a-InGaZnO4 (low density, 5.53 g/cc), Zn atom (bonded to 4 O and 1 H; to 4 O without the defect; 1.79 Å from the defect) at an O vacancy holding one H (charge +1; as H on metal; the missing O was bonded to 1 Ga and 2 Zn; nearest metals Ga at 1.7 Å, Zn at 1.8 Å, Zn at 2.4 Å, Zn at 3.3 Å and Zn at 3.4 Å) by r2SCAN meta-GGA (remark: not checked against measurements; a learned potential made the glass; without the cell's charged background, about 0.2 eV higher per unit of positive charge; with the core hole its sign may differ) -> initial-state ΔBE(Zn 1s) vs. the Zn mean in the defect-free film 0.74 eV, initial-state chemical shift of the Zn 1s XPS binding energy from the same atom's defect-free value 0.45 eV